First-principles data

Crystal; Symmetry; Functional; Calculated smallest direct gap [eV]
CsLaIn2Br6; No. 146; HSE; 4.027